We ran r²SCAN on orthorhombic TiCuAl (Cmcm) and found that its bulk modulus is 134 GPa.
We ran r²SCAN on tetragonal Cs3Fe4(PO4)4 (P-4) (remark: the magnetic order is undecided) and found that its largest atomic moment is 3.39 μB, its magnetisation is 0.40 T and its size of the spin polarisation at Fermi level is 100 %.
When monoclinic Ca3(CN2)Te2 (C2/m) is calculated with r2SCAN+rVV10, the density is 3.76 g/cm³, the energy above competing phases is 52 meV/atom and the cohesive energy is 5.05 eV/atom.
When monoclinic BaNi2Sn2 (C2/m) is calculated with r²SCAN, the volume is 23.3 Å³/atom.
We ran r2SCAN+U on rhombohedral ZnCoF6 (R-3) and found that its net moment is 0.00 μB/atom.
We ran r²SCAN on triclinic Na2AgI4 (P-1) and found that its volume is 37.1 Å³/atom.
We ran GGA-PBE on monoclinic Sb6O13 (Cm) and found that its density is 5.36 g/cm³, its energy above competing phases is 8 meV/atom and its cohesive energy is 4.24 eV/atom.
When tetragonal CsSrBi (P4/nmm) is calculated with r²SCAN, the net moment is 0.00 μB/atom.